Calculated properties

Q: What does r2SCAN give for the Ti-Ni-Al compound TiNiAl₆ in No. 5 (-1.6% [100] uniaxial strain)?
A: The a is 8.687 angstrom, the cell parameter along the b axis is 11.67 angstrom, the lattice parameter c is 7.662 angstrom, the mass density is 3.807 g/cc, the average distance from each atom to its closest neighbor is 2.664 angstrom and the shortest Al–neighbor distance in the first coordination shell is 2.639 angstrom.

Task: estimate the rev-vdW-DF2 result for ordered AlP₀.₂As₀.₆Sb₀.₂ in No. 44 (lattice fixed to that of Ga₅PAs₃Sb) (remark: doubtful).
Answer: directionally averaged hole effective mass (harmonic mean) 0.403 m₀

Q: What does r2SCAN give for SrAg₂S₂ (strontium silver sulfide) in No. 141 (+0.75% [100] uniaxial strain)?
A: The calculated bandgap energy is 2.48 eV.

Task: estimate the HSE06+D3(BJ) result for Ta₃SBr₇ in No. 8 (+1.5% [010] uniaxial strain).
Answer: E_onset (α = 10 μm⁻¹) 1.736 eV, reflectance at 589 nm 14.40 %, RI at 589 nm 2.205, k (589 nm) 0.179, RI at 193 nm 2.396 and k (193 nm) 0.858

Task: estimate the r2SCAN result for YSc₂Al₂N₅ (yttrium scandium aluminum nitride) in No. 12 (+1% biaxial strain parallel to (001)).
Answer: directionally averaged hole effective mass (harmonic mean) 0.478 m₀, strain energy 3.102 meV/atom and mean in-plane stress σ∥ (positive = tensile) 4.714 GPa

Q: What does r2SCAN give for CsRb3Cd4O2Te4 in P1?
A: The mass density is 5.141 g/cc, the average distance from each atom to its closest neighbor is 2.607 angstrom, the a is 7.264 angstrom, the cell parameter along the b axis is 7.895 angstrom, the lattice parameter c is 9.124 angstrom and the mean distance d_avg of the 3 nearest atoms from the Te site is 2.907 angstrom.

Q: What does LDA give for Mo₃ReS₈ (molybdenum rhenium sulfide) in No. 187 (remark: doubtful: it includes the strain energy of another functional's geometry)?
A: The formation energy per atom is -0.93 eV/atom.

Q: What does PBEsol give for the Fe-Pd-Ni compound Fe₂PdNi₉ in No. 123?
A: The DOS within ~0.4 eV of EF is 1.035 states/eV per atom, the near-EF spin polarization is -53.95 %, the largest atomic spin magnetic moment is 2.788 μB, the magnetocrystalline anisotropy energy (positive for an easy axis) is -0.029 meV/atom, the volumetric magnetocrystalline anisotropy Kmc (positive for easy axis, negative for easy plane) is -0.425 MJ/m³ and the M_orb for the most magnetic atomic species is 0.051 μB.

Q: What does HSE06 give for K₂CdGeSe₃S in No. 35?
A: The mass density is 3.999 g/cc, the average distance from each atom to its closest neighbor is 2.626 angstrom, the a is 11.36 angstrom, the cell parameter along the b axis is 11.42 angstrom and the lattice parameter c is 6.812 angstrom.

Task: estimate the PET-OMat-S (machine-learned potential) result for Ni3AuIn2 in P6/mmm (-0.8% biaxial strain in the (0001) plane).
Answer: strain energy 1.507 meV/atom and mean in-plane stress σ∥ (positive = tensile) -1.801 GPa

Task: estimate the HSE06 result for Zr₂PtNiSi₂ (zirconium platinum nickel silicide) in No. 160.
Answer: calculated smallest direct gap 1.728 eV and directionally averaged hole effective mass (harmonic mean) 0.673 m₀

Q: What does HSE06 give for MgZn₅Se₂Te₄ in No. 156 (+2.4% biaxial strain parallel to (0001))?
A: The calculated smallest direct gap is 1.714 eV, the directionally averaged hole effective mass (harmonic mean) is 0.344 m₀, the strain energy is 9.241 meV/atom and the mean in-plane stress σ∥ (positive = tensile) is 2.168 GPa.

Q: What does LDA give for Sr₂Ag₄Si₃ (strontium silver silicide) in No. 119 (remark: doubtful)?
A: The DOS within ~0.2 eV of EF is 0.313 states/eV per atom.

Task: estimate the PBEsol+DMFT result for TiCo3B2 in P6/mmm.
Answer: maximum PM-phase persistent d-shell moment 0.218 μB, maximum instantaneous local moment of a d shell 1.585 μB and quasi-particle mass in units of the bare band mass 1.297

Q: What does PBEsol+DMFT give for the Ti-W-Al compound TiW₂Al₆ in No. 21 (at 12 gigapascals)?
A: The maximum PM-phase persistent d-shell moment is 0.327 μB, the maximum instantaneous local moment of a d shell is 1.676 μB and the quasi-particle mass in units of the bare band mass is 1.110.

Q: What does r2SCAN give for Ti₄BC in No. 74 (at 4 gigapascals)?
A: The a is 6.080 angstrom, the cell parameter along the b axis is 6.172 angstrom, the lattice parameter c is 8.684 angstrom, the mass density is 4.368 g/cc, the average distance from each atom to its closest neighbor is 2.115 angstrom and the shortest Ti–neighbor distance in the first coordination shell is 2.107 angstrom.